1. RuZnCd₅ [Immm, No. 71]: DFT-r2SCAN density of states within about 0.4 eV of the Fermi level 0.398 states/eV per atom
2. La₃YGa₄ [P4/mmm, No. 123], neutral La-on-Y antisite defect, supercell of 32 atoms: DFT-PBEsol density of states within about 0.4 eV of the Fermi level 0.624 states/eV per atom
3. Sc₂HfN₃ [P-3m1, No. 164], neutral Sc monovacancy, supercell of 24 atoms: DFT-HSE06 density of states within about 0.4 eV of the Fermi level 0.092 states/eV per atom
4. tetragonal germanium phosphide: DFT (LDA) density of states within about 0.4 eV of the Fermi level 0.256 states/eV per atom